DFT results

We ran r2SCAN+U on Ti<sub>2</sub>VO<sub>4</sub> [Fdd2] (temperature: 900, grain: 50) (remark: without scattering by spins) and found that its lattice thermal conductivity along the most conductive direction at 900 K (BTE, r2SCAN+U) is 4.34 W/(m·K), its average lattice thermal conductivity of the isotopically pure crystal at 900 K (BTE, r2SCAN+U) is 3.53 W/(m·K), its r2SCAN+U phonon thermal conductivity in the a direction at 900 K from Boltzmann transport theory is 3.37 W/(m·K), its b-axis κ<sub>L</sub> at 900 K from the phonon BTE with r2SCAN+U is 2.87 W/(m·K) and its phonon thermal conductivity in the c direction at 900 K from the BTE with r2SCAN+U force constants is 4.34 W/(m·K).